{"compound": "InGaZnO₄ in a low-density amorphous state at 4.75 g/cm³", "system": "In atom (neighbours O at 2.06, 2.12, 2.13, 2.18 and 2.20 Å; nearest metal Ga at 3.01 Å; 4.63 Å from the defect) at an O vacancy (charge +1; the missing O was bonded to 2 Ga and 1 Zn; nearest metals Ga at 1.7 Å, Ga at 1.9 Å, Zn at 2.3 Å, Ga at 3.6 Å and In at 3.8 Å)", "method": "HSE06 on r²SCAN geometries", "remark": "not checked against measurements; a learned potential made the glass; this method's Ga and In couplings were 30 to 70% too small in two measured radicals; the isotropic part lacks core polarization; this form is never the stable one in HSE06", "isotropic ¹¹⁵In hyperfine coupling [MHz]": 133, "principal ¹¹⁵In hyperfine value (smallest in size) [MHz]": 128, "principal ¹¹⁵In hyperfine value (middle in size) [MHz]": 129, "principal ¹¹⁵In hyperfine value (largest in size) [MHz]": 144}